monoclinic Zn2Si3O8 [C2/m, No. 12], gallium incorporated on the zinc sublattice, 1 in 6
functional: r²SCANh
computed widest gap in the density of states around EF: 3.131 eV
computed gap between the highest occupied and lowest unoccupied levels: 1.060 eV
net spin magnetization integrated over the cell: 1 μ_B
largest atomic spin magnetic moment: 0.157 μ_B

hexagonal ZnLaSi [P63/mmc, No. 194]
functional: SevenNet-l3i5 (machine-learned potential)
formation energy per atom: -0.66 eV/atom